DFT results

crystal & case & method & remark & maximum penetration depth of He below the topmost surface atom (negative if above it) [angstrom] & projectile–W d$_{min}$ over the whole run [angstrom] & maximum E$_{recoil}$ over all W atoms of the slab [eV] \\
\hline
bare (100) face of W & one impact of a neutral 25 eV He atom, incident along the normal, on a line that passes 1.46 Å from W at the top and 1.59 Å from W at the top, slab at 0 K & r2SCAN molecular dynamics & one trajectory, not a mean & 3.88 & 1.07 & 1.52 \\